Computed values

1. interstitial C at the (101) twin boundary in MnP-type NiSi, 0.99 solute atoms per nm²: r²SCAN (remark: a lower structure may exist) Q_Bader of solute C -2.69 e